compound & space group & case & functional & remark & result \\
\hline
reaction Ir(acac)(CO)2* → Ir(CO)2* + acac* on Ir(111) precovered with 1.2 acac per nm² & - & 1.61 nm² cell, acac: acetylacetonate & rev-vdW-DF2 & the saddle has no imaginary mode on a rigid slab; DFT didn't follow the whole path & Ir–O distance in the transition state, breaking bond 2.42 Å; net Bader charge of the adsorbate at the transition state -0.51 e; zero-point energy correction to the forward activation energy -0.04 eV \\
amorphous HfO2 with 6.7 F per nm² & - & ligand transfer F* + SiHCl(CH3)2 → Cl* + SiHF(CH3)2, which hands Cl to a top Hf atom (originally bonded to 5 F and 1 O), 1.19 nm² cell & RPBE//r2SCAN+rVV10 & r2SCAN+rVV10 missed its lab check on barriers; a higher saddle may lie on the way; one patch of a glass that a learned potential made; the barrier may be largely the molecule's release from another site; the surface is metastable, as it has a lower form & intrinsic activation energy (relative to the adsorbed reactant) 0.72 eV; saddle-point energy relative to the separated reactants 0.87 eV; reverse activation energy from the adsorbed products 0.59 eV; E$_{a}$,overall (largest rise from any state to a later one, incl. desorption) 0.87 eV \\
reaction of BF$_{3}$ with HCl to form BClF$_{2}$ and HF in the gas phase & - & - & transition-state theory with Eckart tunneling on PW6B95-D3(BJ)//ωB97X-D3(BJ) & the same calculation in ωB97M-V missed its lab check on rates & decadic logarithm of the reaction rate constant in cm³ per molecule per second at 100 °C in the high-pressure limit -28.7; decadic logarithm of the reaction rate constant in cm³ per molecule per second at 200 °C in the high-pressure limit -25.3; decadic logarithm of the reaction rate constant in cm³ per molecule per second at 300 °C in the high-pressure limit -23.1; decadic logarithm of the reaction rate constant in cm³ per molecule per second at 400 °C in the high-pressure limit -21.5 \\
amorphous In-Ga-Zn-O (In:Ga:Zn = 2:1:1) & - & O atom (neighbours Ga at 1.84 Å (which has 4 O), In at 2.11 Å (4 O), In at 2.18 Å (5 O); 3.23 Å from the defect) at an O vacancy (charge +1; the missing O was bonded to 4 In; nearest metals In at 1.9 Å, In at 2.3 Å, In at 2.5 Å, In at 2.7 Å and In at 3.6 Å) & HSE06 on r2SCAN geometries & not checked against measurements; a learned potential made the glass; this form is never the stable one in HSE06 & A$_{iso}$(¹⁷O) -49.3 MHz; ¹⁷O hyperfine principal value (smallest in magnitude) -40.4 MHz; principal value of A(¹⁷O) with the second-largest magnitude -40.7 MHz; largest-magnitude principal value of the ¹⁷O hyperfine tensor -66.8 MHz \\
a single Cu adatom on one layer of pseudomorphic Nb on Mo(110) & - & - & GGA-PBEsol & not checked against measurements; the added element's arrangement is assumed & lowest-barrier direction's hop activation energy 0.264 eV \\
am-Ga$_{2}$O$_{3}$ & - & Ga atom (neighbours O at 1.85, 1.87, 1.95 and 1.96 Å; H at 2.00 Å; nearest metal Ga at 3.12 Å; 1.83 Å from the defect) at an O vacancy holding one H (charge 0; as H on metal; the missing O was bonded to 3 Ga; nearest metals Ga at 1.8 Å, Ga at 2.0 Å, Ga at 2.6 Å, Ga at 2.7 Å and Ga at 3.0 Å) & LAK on r2SCAN geometries & not checked against measurements; a learned potential made the glass; it may ionize in a larger cell; the isotropic part lacks core polarization; this form is never the stable one in HSE06 & A$_{iso}$(⁶⁹Ga) 276 MHz; ⁶⁹Ga principal HFCC (smallest in magnitude) 270 MHz; ⁶⁹Ga hyperfine principal value (intermediate in magnitude) 271 MHz; ⁶⁹Ga hyperfine principal value (largest in magnitude) 288 MHz \\
elementary step Ta(CH$_{3}$O)(NH)(ad) → Ta(CH$_{3}$O)(ad) + NH(ad) on ε-TaN(10$\bar{1}$1) terminated by N atoms & - & - & harmonic transition-state theory on optB88-vdW//rev-vdW-DF2 & the same calculation in rev-vdW-DF2 missed its lab check on barriers; the saddle has no imaginary mode on a rigid slab & log10 of the forward rate constant in s⁻¹ at 200 °C 4.7; log10 of the forward rate constant in s⁻¹ at 300 °C 6.1; log10 of the forward rate constant in s⁻¹ at 400 °C 7.0; common logarithm of the rate constant of the back reaction in s⁻¹ per site, at 300 °C and unit coverages 7.8 \\
magnesium monoxide & Fm$\bar{3}$m & γ-line for a rigid shift of 1/2[1$\bar{1}$0] on the (110) plane & PBEsol on r2SCAN geometries & not checked against measurements & unstable stacking-fault energy, relaxed only along the normal 1055 mJ/m² \\
the reaction HI* + O* → OH* + I* on Al/Co-terminated CoAl(110) & - & - & harmonic transition-state theory on r2SCAN+rVV10//rev-vdW-DF2 & the same calculation in rev-vdW-DF2 missed its lab check on barriers; no saddle was found on the path; the slab's lower magnetic state isn't used & log10 of the forward reaction rate per site in s⁻¹ at unit coverages and 200 °C 12.5; log10 of the forward reaction rate per site in s⁻¹ at unit coverages and 300 °C 12.7; log10 of the forward reaction rate per site in s⁻¹ at unit coverages and 400 °C 12.9; common logarithm of the rate constant of the back reaction in s⁻¹ per site, at 300 °C and unit coverages -2.3 \\
AlH$_{2}$(acac)* on Ni(111) & - & acac: acetylacetonate & optB88-vdW//rev-vdW-DF2 & the same calculation in rev-vdW-DF2 missed its lab check on binding energies; a bond is so stretched that an adsorbate may be little more than its pieces; a pose with a barely broken bond is lower; some starts fell apart, so it may be short-lived & ΔG$_{ads}$ (harmonic approximation, 200 °C, 10 Pa) -0.67 eV; ΔG$_{ads}$ (harmonic approximation, 300 °C, 10 Pa) -0.37 eV; ΔG$_{ads}$ (harmonic approximation, 400 °C, 10 Pa) -0.08 eV \\
Si$_{36}$N$_{22}$C$_{28}$H$_{54}$ model of a-SiCN:H at 39 at% H & - & reaction Si-CH3 + HBr → Si-Br + CH4 of one molecule with one Si-CH3 bond, before reaction, with the molecule adjacent to one 1.87 Å bond selected for low transition-state energy, the Si under attack bound to 1 N and 3 C, the leaving C to 3 H and 1 Si at 111°, 111° and 112° from the bond & r2SCAN+rVV10 & the glass is a bond-switching model & partial charge of the attacked silicon from Bader analysis 2.87 e; AIM charge on the departing carbon atom -0.65 e; Bader charge on the Br atom of the molecule -0.12 e; net Bader charge on the transferring H 0.13 e \\
gaseous SiH2(NH2Me) & - & - & PBE0-D3(BJ) & - & Si-H bond distance, center to ligand 1.530 Å; Si-N bond distance, center to ligand 2.013 Å; partial charge on the central Si from IAO population analysis -0.02 e; QTAIM charge on the central Si 1.36 e \\
an isolated pair of neutral F and K atoms & - & lowest electronic state found, relative to the separate atoms & scalar-relativistic CCSD(T) & not checked against measurements & potential energy of interaction with the atoms 0.9 Å apart 50.79 eV; potential energy of interaction with the atoms 1 Å apart 31.97 eV; potential energy of interaction with the atoms 1.1 Å apart 20.77 eV; potential energy of interaction with the atoms 1.2 Å apart 13.39 eV; potential energy of interaction with the atoms 1.3 Å apart 7.934 eV; potential energy of interaction with the atoms 1.4 Å apart 3.775 eV \\
amorphous SiO$_{2}$ with 4.1 OH/nm² & - & reaction [C4H9O3P]H* + MoCl5 → [C4H9O3P]MoCl4* + HCl at a full inhibitor layer of butylphosphonic acid (bound by BuPO3H2 + OH* → PC4H10O3* + H2O; 3.4 per nm²), 1.45 nm² periodic slab model & HSE06-D3(BJ)//r2SCAN+rVV10 & not checked against measurements; an unconfirmed saddle; one patch of a glass that a learned potential made; the slab has a lower form & ΔE‡ relative to the separated reactants -0.02 eV; E$_{a}$ from the adsorbed state 0.88 eV \\
HCOOH* → CHOH* + O* on W(110) & - & - & optB88-vdW//rev-vdW-DF2 & the same calculation in rev-vdW-DF2 missed its lab check & activation energy from the adsorbed reactant 0.34 eV; transition-state energy referenced to the vapor-phase reactant -1.47 eV \\
Y,Si-codoped polar orthorhombic (Pca2_1) HfO$_{2}$ with Y on 12.5% and Si on 6.25% of the cation sites and compensating vacancies on 3.12% of the O sites & - & unstressed, one Hf$_{26}$Y$_{4}$Si$_{2}$O$_{62}$ special quasi-random structure, single-domain, long axis labelled 1, positive 3 along the polarization relative to the fluorite parent phase & r²SCAN & not checked against measurements; the polar phase is strongly distorted & piezoelectric strain constant d$_{31}$ -11.6 pm/V; piezoelectric strain constant d$_{32}$ -3.9 pm/V; piezoelectric strain constant d$_{15}$ -0.4 pm/V; piezoelectric strain constant d$_{24}$ 11.6 pm/V \\